DFT results

[DFT-r2SCAN] tetragonal Ag4Au5 (I4/mmm): optical absorption per unit volume of a small spherical particle in water between 400 and 700 nm = 38 μm²/μm³, optical absorption per unit volume of a small spherical particle in water between 700 and 1350 nm = 0.84 μm²/μm³
[DFT-r2SCAN] Lu3Ge4 (Cmcm): optical absorption per unit volume of a small spherical particle in water between 400 and 700 nm = 12 μm²/μm³, optical absorption per unit volume of a small spherical particle in water between 700 and 1350 nm = 3.8 μm²/μm³
[DFT-r2SCAN] hexagonal Y3Ge5 (P-62c): optical absorption per unit volume of a small spherical particle in water between 400 and 700 nm = 12 μm²/μm³, optical absorption per unit volume of a small spherical particle in water between 700 and 1350 nm = 3.7 μm²/μm³
[r2SCAN+rVV10] rhombohedral Sn2BiSb (R-3m): optical absorption per unit volume of a small spherical particle in water between 400 and 700 nm = 4.4 μm²/μm³, optical absorption per unit volume of a small spherical particle in water between 700 and 1350 nm = 1.2 μm²/μm³
[DFT-r2SCAN] tetragonal NbV2Ga (P4/mmm): optical absorption per unit volume of a small spherical particle in water between 400 and 700 nm = 11 μm²/μm³, optical absorption per unit volume of a small spherical particle in water between 700 and 1350 nm = 3.2 μm²/μm³
[DFT-r2SCAN] Sc2NbRu5Si2 (P4/mbm): optical absorption per unit volume of a small spherical particle in water between 400 and 700 nm = 7.4 μm²/μm³, optical absorption per unit volume of a small spherical particle in water between 700 and 1350 nm = 3.1 μm²/μm³
[DFT-r2SCAN] cubic Sr3Ir4Si4 (I-43m): optical absorption per unit volume of a small spherical particle in water between 400 and 700 nm = 19 μm²/μm³, optical absorption per unit volume of a small spherical particle in water between 700 and 1350 nm = 8.4 μm²/μm³
[r2SCAN+rVV10] tetragonal Y5Sb4Te (I4/mmm): optical absorption per unit volume of a small spherical particle in water between 400 and 700 nm = 12 μm²/μm³, optical absorption per unit volume of a small spherical particle in water between 700 and 1350 nm = 4.7 μm²/μm³
[DFT-r2SCAN] BaLa2Mg2In2 (R-3m): optical absorption per unit volume of a small spherical particle in water between 400 and 700 nm = 19 μm²/μm³, optical absorption per unit volume of a small spherical particle in water between 700 and 1350 nm = 3.9 μm²/μm³
[DFT-r2SCAN] trigonal Ca2Zn6Ga (P-3m1): optical absorption per unit volume of a small spherical particle in water between 400 and 700 nm = 15 μm²/μm³, optical absorption per unit volume of a small spherical particle in water between 700 and 1350 nm = 2.6 μm²/μm³
[DFT-r2SCAN] Ta2V4Si3C3 (C2/c): optical absorption per unit volume of a small spherical particle in water between 400 and 700 nm = 14 μm²/μm³, optical absorption per unit volume of a small spherical particle in water between 700 and 1350 nm = 5.3 μm²/μm³
[DFT-r2SCAN] monoclinic Cu3Te2S2 (C2/m): optical absorption per unit volume of a small spherical particle in water between 400 and 700 nm = 20 μm²/μm³, optical absorption per unit volume of a small spherical particle in water between 700 and 1350 nm = 7.4 μm²/μm³